## hexagonal cobalt [P63/mmc, hexagonal], open step edge parallel to [1-100] between (0001) terraces, unreconstructed monolayer-high steps modeled by a (11-24) vicinal slab with 2.5 Å terraces, mean value for the two steps that alternate
RPBE on rescaled PBEsol geometries results
remark: the same calculation in r2SCAN+rVV10 missed its lab check
step formation energy per period: 759 meV
step formation energy per length: 174.3 meV/Å